First-principles data

PBEsol ΔSCF on r2SCAN+rVV10 geometries gives a C atom (in C4H11NSi; bonded to 3 H and Si; one of 2 alike) of the adsorbed product of the step O-SiMe2(NMe2)* + H → O-SiMe2(NMeCH2)* + H2 (earlier: SiMe2(NMe2)2 binds at O-H and loses NMe2 as HNMe2) on hydroxylated α-cristobalite SiO₂(101) (single silanols, 4.9 OH/nm²) (θ = 0.61 nm⁻²) (remark: not checked against measurements; the product may have lower forms) a change in C 1s binding energy from that of C bonded to one Si and 3 H in bis(dimethylamino)dimethylsilane vapour of 0.35 eV.